[r2SCAN+SOC] monoclinic In2Ga4AsSb5 in No. 6, neutral Vac_Sb defect (site 2 of 5), calculated in a cell of 24 atoms: electronic density of states near the Fermi level (within about 0.4 eV) = 0.145 states/eV per atom
[DFT-PBE] orthorhombic Nb2SC(010) in No. 44, film 4.8 angstroms in thickness: nearest-neighbor distance averaged over all atoms = 2.244 Å, film thickness t from the outermost nuclear positions = 3.215 Å, shortest interatomic distance d_min = 2.089 Å
[PBE+D3(BJ)] rock-salt MgSe in Fm-3m, neutral Cu interstitial, 54-atom cell: calculated largest E_g near the Fermi energy = 1.745 eV, calculated E_gap (HOMO-LUMO) = 0.000 eV; vs measured: undoped MgSe (zinc blende, F-43m): band gap 4.05 eV (300 K)
[PBE+D3(BJ)] trigonal ordered GaTe0.25Se0.25S0.5 in No. 156, neutral Te_S defect (site 1 of 2), calculated in a cell of 32 atoms: average outward relaxation of the first-neighbor shell around the defect = 0.101 Å, maximum atomic displacement in the host lattice = 0.106 Å